Simulation summary

formula & space group & functional & result \\
\hline
ZnHg$_2$CdS$_4$ & P3m1, no. 156 & r2SCAN & hole conductivity effective mass (directional harmonic mean) 0.243 m0 \\
Heusler MnIr2Al & Fm-3m & r2SCAN & magnetic moment per atom 1.02 Bohr magnetons per atom \\
Y$_2$ZnMg$_3$Si$_4$ & Fmmm, no. 69 & PBEsol & mean atomic volume 19.0 Å^3/atom \\
HgCu$_2$SiSeS$_3$ & Cm, no. 8 & GW (G0W0 from r2SCAN) & theoretical electronic band gap 0.92 eV \\